Calculated properties

At the HSE06 (relaxed in HSE06) level, V_O in a-In-Ga-O (In:Ga = 1:2) (180-atom sample no. 4) (remark: a learned potential made the glass; not checked against measurements; the RPA puts such levels lower in energy) shows an EC − ε(+2/0) with each charge state at its lowest-energy site of -0.24 eV.

At the RPBE//r2SCAN+rVV10 level, diamond(100)-(2×1), with one H on each dimer atom, after adsorbing 2.0 O per nm² (1.01 nm² cell) (remark: a rebuilt layer, which a real surface needn't reach; r2SCAN+rVV10 missed its lab check on level shifts) shows a vacuum level offset between the modified and unmodified surfaces (modified minus unmodified), referenced to the bulk-like region of the slab of 0.30 eV.

At the LDA on r2SCAN+rVV10 geometries level, a shorted capacitor of wurtzite AlN (0001) between Pt(111) electrodes (8 cation planes thick, fcc Pt strained to fit the film, abrupt single-domain model, with 1/3 N removed and 1/3 O added for each outermost cation at its top interface, polarized away from the top interface) (remark: not checked against measurements; an electrode reconstructed; an electrode reconstructed in the reference capacitor) shows a change in conduction band offset at the top electrode relative to the stoichiometric interface of -0.10 eV.

At the HSE06 level, Y on the Hf site neighboring an O vacancy in o-hafnium oxide [Pca2_1, No. 29] (charge 0, spin 1/2, on the O site with 3 Hf at a mean 2.10 Å, about C1 symmetry, nucleus: O with 3 Hf at 2.02 to 2.21 Å, 4.02 Å from the atom with the most spin) (remark: the electron may be partly the host's own) shows a ¹⁷O Fermi contact term of -8.71 MHz, an anisotropic ¹⁷O hyperfine coupling constant b (A∥ = a + 2b) of -2.17 MHz, a ¹⁷O NQCC of 1.78 MHz, a ηQ of 0.43, a Voronoi spin population of the atom of 0.039 electrons and a Ns↑ − Ns↓ in the atom's PAW sphere of 0.001 electrons.

At the r2SCAN level, an O atom (bonded to 2 In, 1 Ga and 1 Zn; 2.50 Å from the defect) at an O vacancy (charge +2; the missing O was bonded to 1 In, 1 Ga and 2 Zn; nearest metals Zn at 2.2 Å, Zn at 2.4 Å, Ga at 2.5 Å, In at 2.6 Å and Ga at 3.5 Å) in glassy InGaZnO4 (remark: such values missed their lab check; a learned potential made the glass) shows a ¹⁷O C_Q of 3.55 MHz and an asymmetry parameter η of the electric field gradient tensor of 0.58.

At the PBEsol level, Ni segregated at the Σ5 (210)[001] symmetric tilt grain boundary in fcc Al (one solute atom per 0.89 nm²) (remark: only its sign in r2SCAN was checked against measurements; may depend on the cell's size) shows a Rice-Wang strengthening energy per solute atom (positive = strengthening, negative = embrittling), solute in its most stable site on either fracture surface of 0.89 eV.

At the PBE0-D3(BJ)//ωB97X-D3(BJ) level, the gas-phase dissociation CoCp(chd) → CoCp + chd (chd: 1,3-cyclohexadiene) (remark: not checked against measurements) shows a bond strength (BDE, 0 K) of 2.38 eV.

At the r2SCAN+rVV10 level, the reaction O-H* + O-NbCl4* → (O)2NbCl3* + HCl (later ligand exchange; following O-H* + NbCl5 → O-NbCl4* + HCl; the grafted Nb is bonded to one O and one OH of the surface) on amorphous SiO2 with 4.1 OH per nm² (1.45 nm² cell) (remark: not checked against measurements; one patch of a glass that a learned potential made) shows an overall reaction energy, products separated of 0.89 eV, a reaction energy to separated products at the most favourable site found of 0.72 eV, a ΔE(ads. products), pre-desorption reaction energy of 0.45 eV and a desorption energy E_des (gaseous product) of 0.44 eV.

According to HSE06 on r2SCAN geometries, substitutional V on the Si site at the (111) intrinsic stacking fault in silicon [Fd-3m, No. 227] (charge +1) (remark: not checked against measurements; the charge may not stay on the guest; the cell has no gap, so the charge may not stay on the guest) has a segregation energy at the site closest to the fault plane (negative = bound) of 0.008 eV and a ΔE_seg (most favorable site near the fault, negative = segregation favored) of -0.002 eV.

According to r2SCAN (VASP), Sc on B's site at the coherent twin boundary on (111) in BAs [F-43m] (a rotation twin, charge 0, relative to its site in the bulk) (remark: not checked against measurements; a lower structure may be missing) has a segregation energy E_seg (negative if favourable) in locally hexagonal stacking, 1.1 Å from the fault centre on the anion-face side of 0.062 eV, an E_seg (cubic stacking, 1.7 Å from the fault midplane toward the cation face) of -0.146 eV, a site energy at 3.8 Å from the fault center toward the anion face (cubic stacking) of 0.093 eV, an E_seg (cubic stacking, 4.5 Å from the fault midplane toward the cation face) of 0.022 eV and a site energy at 6.6 Å from the fault center toward the anion face (cubic stacking) of 0.004 eV.

According to r2SCAN+rVV10, one Ar atom in LaAlO3 with an amorphous structure (at one cell's lowest site, centred 2.37 Å from the nearest atom of the undisturbed glass, closest contact Ar to O 2.74 Å, at rest) (remark: a learned potential made the glass) has a QTAIM charge of Ar of -0.03 e, a max. atomic displ. (host atoms) of 0.40 Å and a glass deformation energy E_def of 0.24 eV.

At the HSE06 level, Br on O's site in β-Ga2O3 [C2/m] (on the O site with 3 Ga neighbours at a mean 1.91 Å, net spin 1 μB at charge +2 and 0 μB at charge +1) (remark: one charge is never the lowest (negative U); the host also self-traps holes; such barriers missed their lab check, and real ones can be far lower) shows a classical hole-capture energy barrier from the crossing of the configuration-coordinate curves, initial charge +1 of 0.18 eV.

At the LC-ωPBE-D3(BJ)/SMD//B3LYP-D4 level, F⁻ attack on an In(OH)2(H2O)-OIn(OH)2(H2O) cluster representing In2O3 with In–O bond rupture in aqueous medium (3 further explicit waters, etchant at 1 mol/L, a path on which the metal first binds the new group) (remark: this method missed its lab check; includes the metal's uptake of water; the metal may hold too few waters; forms with a further bridge, which can be much lower, were left out) shows a Gibbs free energy of the reactant complex relative to the separated reactants at 25 °C of -27.5 kJ mol⁻¹, an activation free energy from the separated reactants to the first transition state (In–F bond formation) at 25 °C of 3.8 kJ mol⁻¹, a relative Gibbs energy ΔG of the intermediate (bond uncleaved, incoming non-water group bound to the metal, 25 °C, separated reactants as zero) of -32.8 kJ mol⁻¹, a G(TS2) − G(separated reactants) for the In–O bond-breaking step at 25 °C of 3.0 kJ mol⁻¹ and a ΔG(separated reactants → product complex) at 25 °C of -9.2 kJ mol⁻¹.

At the RPBE + harmonic transition-state theory on rescaled r2SCAN geometries and vibrations level, I migration by the interstitial mechanism in Ti2N [P42/mnm] (in the fastest direction, along [001], under 1 bar each of HI and H2, as if the solution stayed dilute and no compound formed) (remark: not checked against measurements; the lowest interstitial has a host atom off its site, which may take a high barrier to reach; in the undisturbed crystal it would dissolve less, bind to vacancies more strongly and perhaps move faster; the small cell strains the interstitial, raising its energy; the small cell strains the saddle, raising its energy; one saddle of the network is mostly a move of host atoms, with an assumed prefactor; reaching this path from the most stable site may cost more) shows a base-10 logarithm of the permeability in atoms per meter per second at 100 °C of -85.2, a base-10 logarithm of the permeability in atoms per meter per second at 400 °C of -40.1 and a base-10 logarithm of the permeability in atoms per meter per second at 800 °C of -19.1.

According to r2SCAN with a full core hole, an O atom (neighbours Ga at 1.89 Å (which has 4 O), Zn at 1.93 Å (4 O), In at 2.09 Å (6 O)) in non-crystalline In–Ga–Zn oxide with [In]:[Ga]:[Zn] = 3:2:1 (defect-free, quenched sample 5, 1 eV broadening, energy scale calibrated to ZnO's measured peak) (remark: not checked against measurements; a learned potential made the glass) has a peak absorption cross section at the oxygen K edge (1st peak out of 3) of 1.00 Mb, an O K-edge absorption cross section at the 2nd of 3 peaks of 0.80 Mb and a σ_abs at the 3rd of 3 O K-edge peaks of 0.61 Mb.

According to detailed balance with unit sticking on optB88-vdW//rev-vdW-DF2, AlH(CH3)Cl on Al/Ru-terminated RuAl(110) (remark: the same calculation in rev-vdW-DF2 missed its lab check on binding energies) has a log10 of the thermal desorption rate constant k_des in s⁻¹ at 200 °C of -12.2, a log10 of the thermal desorption rate constant k_des in s⁻¹ at 300 °C of -7.1 and a log10 of the thermal desorption rate constant k_des in s⁻¹ at 400 °C of -3.6.

According to r2SCAN, Th diffusion along the Σ5 (310)[001] symmetric tilt grain boundary in fcc Ir (remark: this method missed its lab check) has a total activation energy for diffusion along [001] of 4.02 eV, a total activation energy for diffusion along [1-30] of 3.73 eV, an activation energy in the easiest direction minus the bulk value of 0.73 eV and a ΔQ + E_seg for the direction of lowest activation energy, with ΔQ = Qgb − Q_bulk of -3.23 eV.

According to HSE06 on r2SCAN geometries, an O atom (bonded to 1 Ga and 3 Zn; 3.39 Å from the defect) at interstitial H (charge -1; as a hydroxyl; nearest metals Zn at 2.4 Å, Zn at 2.5 Å, Zn at 2.6 Å, Zn at 2.6 Å and Ga at 3.2 Å) in amorphous Ga-Zn oxide (Ga:Zn = 1:2) (remark: such values missed their lab check; a learned potential made the glass; metals trap two of the electrons, and in HSE06 such forms are almost never as stable as charge +1; includes a lasting rearrangement of the glass; the sign means little, as η is near 1) has a ¹⁷O C_Q of -1.95 MHz.

According to r2SCAN, a free-standing [110] nanowire (d = 0.92 nm) of diplatinum silicide [I4/mmm, No. 139] (24 atoms per repeat, as Pt16Si8) (remark: this method missed its lab check on elements' work functions; counted from a Fermi level inside its gap) has a WF of 4.97 eV.

At the HSE06 level, w-ZnO:Mn with Mn at 4.17% of cation sites (stress-free, one quasi-random Zn46Mn2O48 cell, single domain) (remark: the same calculation in r2SCAN+rVV10 missed its lab check) shows a piezoelectric modulus d33 of 10.2 pm/V, a piezoelectric modulus d31 of -5.0 pm/V, a piezoelectric modulus d15 of -10.3 pm/V and a thin-film piezoelectric coefficient d33,f along c, substrate-clamped of 5.39 pm/V.

At the r2SCAN+rVV10 on rescaled r2SCAN geometries level, the bound S–vacancy pair, with the vacancy on the Si site, in dinickel silicide [Pnma, No. 62] (S next to 9 Ni, including the vacancy's formation, S taken from H2S with release of H2, removed Si referred to the pure element) (remark: not checked against measurements) shows a heat of solution without zero-point correction of 1.93 eV and a solution energy including r2SCAN zero-point energy of 1.84 eV.

At the PBEsol level, tetragonal Hf0.5Zr0.5O2 in P42/nmc with Mg at 3.12% of the cation sites, compensating O vacancies at 1.56% and non-compensating O vacancies at 1.56% of the O sites (stress-free, one quasi-random Zr16Hf15MgO62 cell) (remark: not checked against measurements; the cell is held, and may deform if free) shows an average high-frequency dielectric constant ε∞ of 5.53.

According to HSE06 on r2SCAN geometries, an O atom (of a hydroxyl; neighbours Zn at 2.02 Å (which has 5 O), In at 2.19 Å (6 O), In at 2.56 Å (5 O); H at 0.981 Å; 0.98 Å from the defect) at two interstitial H from a split H2 (charge 0; as one H on metal and a hydroxyl; the metals nearest to either H are In at 1.7 Å, Zn at 2.5 Å, Ga at 2.6 Å, In at 2.6 Å and Ga at 3.0 Å) in non-crystalline In–Ga–Zn oxide with [In]:[Ga]:[Zn] = 2:1:1 (remark: such values missed their lab check; a learned potential made the glass; the structure isn't a minimum in HSE06; the sign means little, as η is near 1) has a ¹⁷O C_Q of 5.69 MHz and an asymmetry parameter η of the electric field gradient tensor of 0.89.

At the binary-encounter-Bethe (BEB) theory on G0W0 levels//ωB97X-D3(BJ) level, gaseous HfClBr (name: bromochlorohafnium) (remark: not checked against measurements; spin-contaminated) shows a total electron ionization (EI) cross-section maximum of 13.0 Å² and a position of the maximum in the electron ionisation cross-section of 60 eV.

At the r2SCAN with HSE06 band edges level, Co on the Al site in Al1 In1 P2 [P-4m2, No. 115] (remark: less sure for a partly filled d or f shell; a charge may not be stable; this method missed its lab check) shows a trap level Et − Ev (1-/2-) of 2.17 eV and a trap depth Ec − Et (1-/2-) of 0.09 eV.

According to rev-vdW-DF2, the CH3CH2OH* → CH3CHOH* + H* step on rhodium(111) carrying 2.5 preadsorbed N,N'-dimethylacetamidinate (Me-amd) ligands per nm² (1.57 nm² cell, Me-amd: N,N'-dimethylacetamidinate) (remark: this method missed its lab check on clean surfaces' barriers; it binds differently on the clean surface; the clean surface's cell may differ in width) has a ΔΔE_TS (covered − clean, each vs. gas phase) of 0.05 eV.

According to CCSD(T)//ωB97X-D3(BJ), the gas-phase dissociative ionization e⁻ + ZnMe(SiCl3) → ZnMe⁺ + SiCl3 + 2 e⁻ (remark: not checked against measurements) has an Eth (thermochemical, 0 K) of 10.43 eV.

According to HISS, O-deficient site (V_O) with added N close to the a-HfO2/a-In2O3 interface (1.3 Å into the amorphous In2O3 from interface 1) (remark: one site in one model; a nearby site is lower; a lower state of another sort isn't counted; a lower structure may be missing; the defect moves or rebonds away from this site; includes a wider rearrangement of the stack; an unsure charge correction; not checked against measurements) has a nitrogen binding energy (positive when bound, relative to the free atom) for EF at the bottom of the conduction band of amorphous In2O3 of 2.65 eV.

According to rev-vdW-DF2, SiF4 on Si-terminated Mo5Si3(110) (remark: this method missed its lab check) has an adsorption energy E_ads (negative = bound) of -0.22 eV and a formation energy w.r.t. HF(g) + SiH4(g) + H2(g) of -5.38 eV.

According to r2SCAN, one additional Cl atom incorporated in an amorphous Ta50C25N25 matrix (in one cell, at the highest saddle of the easiest endless path, with nearby atoms Ta 2.34, Ta 2.35, Ta 2.35, N 2.57, Ta 2.57 Å away) (remark: a learned potential made the glass) has a QTAIM charge on Cl of -0.84 e, an approximate partial molar volume of chlorine (per atom) of 16.3 Å^3 and a maximum host-atom displacement (Ta atom) of 0.61 Å.

According to r2SCAN on r2SCAN+rVV10 geometries, the reaction Si-N + HBr → Si-Br + H-N of one molecule with one Si-N bond in silicon-rich amorphous SiN:H network in which H makes up 13% of the atoms (Si52N56H16 cell) (mean over 3 typical bonds) (remark: the same calculation in r2SCAN+rVV10 missed its lab check on reaction energies; the glass is a bond-switching model; many such bonds gave no path; at some sites the attacked bond doesn't fully break) has a reaction energy relative to the gas-phase molecule and the pristine glass (negative = exothermic) of 0.55 eV.

According to r2SCAN, Sb-substituted cubic SrTiO3 (Pm-3m) ([Sb] = 1.0×10²¹ cm⁻³, 6.25% of Ti sites) (periodic array of neutral dopants, at the undoped r2SCAN lattice, no spin-orbit coupling) (remark: the same calculation in HSE06 missed its lab check; forms that distort the whole host were lower) has a calculated shift in band-gap energy when the undoped host is given as many electrons, balanced by a uniform positive background charge of 0.088 eV, an optical effective mass of the undoped host with the same number of electrons added in a jellium background of 0.740 m0 and a Drude plasma frequency of the pristine host with the same electron concentration and a uniform compensating background of 1.40 eV.